| compound | space group | case | functional | remark | result |
|---|---|---|---|---|---|
| wurtzite AlN | P6_3mc, No. 186 | Ca–Ti complex (CaAl–TiAl), charge -1, spin 1/2, about Cs symmetry, nucleus: Ti with 4 N at 1.90 to 2.05 Å, part of the defect and with the most spin | DD-PBE0 on HSE06 geometries | - | Voronoi spin population of the atom 0.870 electrons |
| HfO2 | Pca21 | Si on Hf's site next to Zr on Hf's site, charge +1, spin 1/2, about C1 symmetry, nucleus: Hf with 7 O at 2.05 to 2.32 Å, 3.54 Å from the atom with the most spin | DD-PBE0 on HSE06 geometries | the electron may be partly the host's own | Voronoi spin population of the atom -0.001 electrons |
| zinc blende SiGe | - | Zn at the Si position (ZnSi), an ordered alloy, charge -1, spin 1/2, about Cs symmetry, nucleus: Si with 4 Ge at 2.40 to 2.41 Å, 6.08 Å from the atom with the most spin | hybrid DFT (HSE06) | probably depends on the cell's size | Voronoi spin population of the atom 0.024 electrons; site-projected net spin of s character (PAW sphere) 0.001 electrons; p-orbital spin population in the atom's PAW sphere 0.011 electrons; Nd↑ − Nd↓ in the atom's PAW sphere 0.001 electrons |
| monoclinic ZrO2 | P2_1/c, No. 14 | Ge–Hf complex (GeZr–HfZr), charge -1, spin 1/2, about C1 symmetry, nucleus: Hf with 7 O at 2.04 to 2.27 Å, part of the defect, 3.06 Å from the atom with the most spin | PBEsol on HSE06 geometries | this charge is never the stable one | Voronoi spin population of the atom 0.002 electrons |
| diamond cubic Si | Fd-3m, No. 227 | substitutional Au impurity paired with vanadium at an interstitial site, charge +1, spin 1/2, about C2v symmetry, nucleus: Si with 4 Si at 2.34 to 2.36 Å, 4.81 Å from the atom with the most spin, mean of 2 alike | PBEsol on HSE06 geometries | the ground state is unsure; may be spin-contaminated | Voronoi spin population of the atom 0.013 electrons |
| hexagonal GaN | - | Re at the Ga position (ReGa), charge +2, spin 1, about C3v symmetry, nucleus: Re with 4 N at 1.91 to 1.94 Å, part of the defect and with the most spin | PBEsol on HSE06 geometries | - | Voronoi spin population of the atom 1.234 electrons |
| 4H-SiC | - | Ga–Sc complex (GaSi–ScSi), 4H polytype, charge -1, spin 1/2, on the hexagonal site of Si and the quasi-cubic site of Si, about Cs symmetry, nucleus: Si with 4 C at 1.83 to 1.88 Å, 1.83 Å from the atom with the most spin, mean of 2 alike | DD-PBE0 on HSE06 geometries | - | Voronoi spin population of the atom 0.004 electrons |
| Si2N2O | Cmc21 | P on Si's site next to P on Si's site, charge -1, spin 1/2, about C1 symmetry, nucleus: Si with 1 O at 1.62 Å and 3 N at 1.71 to 1.74 Å, 2.63 Å from the atom with the most spin | hybrid DFT (HSE06) | this charge is never the stable one | Voronoi spin population of the atom 0.017 electrons; site-projected net spin of s character (PAW sphere) 0.001 electrons; p-orbital spin population in the atom's PAW sphere 0.003 electrons; Nd↑ − Nd↓ in the atom's PAW sphere 0.004 electrons |
| α-quartz SiO2 | P3221 | Sn on Si's site next to interstitial Li, charge 0, spin 1/2, about C1 symmetry, nucleus: O with 1 Si at 1.60 Å, 1 Li at 1.83 Å and 1 Sn at 2.11 Å, 2.11 Å from the atom with the most spin | r²SCAN on HSE06 geometries | - | Voronoi spin population of the atom 0.165 electrons |
| cubic diamond (C) | - | substitutional W impurity (WC), charge -1, spin 1/2, about D2d symmetry, nucleus: W with 12 C at 1.86 to 2.60 Å, part of the defect and with the most spin | r²SCAN on HSE06 geometries | - | Voronoi spin population of the atom 0.658 electrons |
| alpha-Ge | - | Bi–C complex (BiGe–CGe), at the measured lattice, charge 0, spin 1/2, about C3v symmetry, nucleus: Ge with 4 Ge at 2.45 to 2.46 Å, 5.88 Å from the atom with the most spin, mean of 3 alike | DD-PBE0 on HSE06 geometries | - | Voronoi spin population of the atom 0.010 electrons |
| hexagonal La2O3 | P-3m1, No. 164 | Al–Y complex (AlLa–YLa), charge +1, spin 1/2, about C1 symmetry, nucleus: La with 7 O at 2.34 to 2.84 Å, 4.62 Å from the atom with the most spin | hybrid DFT (HSE06) | a lower, rearranged state exists | Voronoi spin population of the atom 0.003 electrons; p-orbital spin population in the atom's PAW sphere 0.002 electrons |
| hafnon (HfSiO4) | - | Al–Ti complex (AlSi–TiHf), charge 0, spin 1/2, about Cs symmetry, nucleus: Al with 4 O at 1.70 to 1.83 Å, part of the defect, 1.83 Å from the atom with the most spin | hybrid DFT (HSE06) | - | Voronoi spin population of the atom -0.004 electrons; site-projected net spin of s character (PAW sphere) -0.002 electrons; p-orbital spin population in the atom's PAW sphere -0.005 electrons; Nd↑ − Nd↓ in the atom's PAW sphere 0.001 electrons |
| sapphire (Al2O3) | - | Ca–Si complex (CaAl–SiAl), charge -1, spin 1/2, about C1 symmetry, nucleus: Si with 3 O at 1.67 to 1.75 Å, part of the defect and with the most spin | hybrid DFT (HSE06) | this charge is never the stable one | Voronoi spin population of the atom 0.510 electrons; site-projected net spin of s character (PAW sphere) 0.255 electrons; p-orbital spin population in the atom's PAW sphere 0.139 electrons; Nd↑ − Nd↓ in the atom's PAW sphere 0.007 electrons |
| β-Si3N4 | P63/m | O on N's site next to Si on N's site, charge -1, spin 1/2, on the N site with 3 Si at a mean 1.74 Å and the N site with 3 Si at a mean 1.74 Å, about C1 symmetry, nucleus: Si with 3 N at 1.74 to 1.78 Å and 1 Si at 2.19 Å, 4.72 Å from the atom with the most spin | DD-PBE0 on HSE06 geometries | - | Voronoi spin population of the atom 0.125 electrons |
| 3C-GaP | - | Te–vacancy complex (TeP–VGa), charge +1, spin 3/2, about C3v symmetry, nucleus: P with 4 Ga at 2.36 to 2.37 Å, 3.79 Å from the atom with the most spin, mean of 3 alike | r²SCAN on HSE06 geometries | the ground state is unsure | Voronoi spin population of the atom 0.051 electrons |